First-principles data

According to DD-r2SCAN, interstitial Au in alpha-Al2O3 (R-3c) (net spin 0 μB at charge +3 and 1 μB at charge +2, in a metastable form at charge +2) (remark: the same atoms are lower as another defect) has a mass-weighted displacement ΔQ between charge states +3 and +2 of 4.43 amu^½ Å and a largest shift in atomic position between the relaxed +3 and +2 charge states of 0.63 angstrom.